Calculated properties

α-aluminium oxide, carbon-on-oxygen substitution paired with a lanthanum-on-aluminum substitution, charge -1, spin 1/2, about C1 symmetry, nucleus: O with 4 Al at 1.85 to 1.95 Å, 2.67 Å from the atom with the most spin; PBEsol on HSE06 geometries; a_iso(¹⁷O) -19.0 MHz; electron–nuclear dipolar coupling constant T for ¹⁷O (A∥ = A_iso + 2T) -3.79 MHz; ¹⁷O nuclear quadrupole coupling e²Qq/h 1.95 MHz; net unpaired spin inside the atomic Voronoi polyhedron 0.027 electrons
HfZrO4 (hafnium zirconate) (Pc, no. 7), rhodium-on-hafnium substitution, polar orthorhombic phase, Hf and Zr in alternate (001) planes, charge -2, spin 1/2, about C1 symmetry, nucleus: O with 2 Zr at 1.96 to 2.05 Å and 1 Rh at 2.26 Å, 2.26 Å from the atom with the most spin; DD-PBE0 on HSE06 geometries; a_iso(¹⁷O) -64.3 MHz; electron–nuclear dipolar coupling constant T for ¹⁷O (A∥ = A_iso + 2T) -14.1 MHz; ¹⁷O nuclear quadrupole coupling e²Qq/h -1.71 MHz; net unpaired spin inside the atomic Voronoi polyhedron 0.088 electrons
baddeleyite-type hafnium dioxide, niobium-on-hafnium substitution paired with a scandium-on-hafnium substitution, charge +1, spin 1/2, about C1 symmetry, nucleus: O with 3 Hf at 2.05 to 2.20 Å, 2.61 Å from the atom with the most spin; DD-PBE0 on HSE06 geometries; a_iso(¹⁷O) -15.9 MHz; electron–nuclear dipolar coupling constant T for ¹⁷O (A∥ = A_iso + 2T) -14.7 MHz; ¹⁷O nuclear quadrupole coupling e²Qq/h -1.96 MHz; net unpaired spin inside the atomic Voronoi polyhedron 0.085 electrons
monoclinic zirconium oxide, silicon-on-zirconium substitution paired with an oxygen-site vacancy, charge -1, spin 1/2, on the O site with 3 Zr at a mean 2.09 Å, about C1 symmetry, nucleus: O with 1 Si at 1.69 Å and 2 Zr at 2.10 to 2.22 Å, 1.69 Å from the atom with the most spin; PBEsol on HSE06 geometries; a_iso(¹⁷O) -23.5 MHz; electron–nuclear dipolar coupling constant T for ¹⁷O (A∥ = A_iso + 2T) -5.39 MHz; ¹⁷O nuclear quadrupole coupling e²Qq/h -2.75 MHz; net unpaired spin inside the atomic Voronoi polyhedron 0.038 electrons